Simulation summary

Task: estimate the DD-RSH-CAM result for the H interstitial in trirutile-type Bi₂MgO₆.
Answer: donor level (+/0) above Ev 1.82 eV and donor level (+/0) below Ec 0.01 eV